{"compound": "orthorhombic Mg6GaSn", "space_group": "Amm2", "method": "r2SCAN meta-GGA", "formation energy per atom [eV/atom]": -0.05}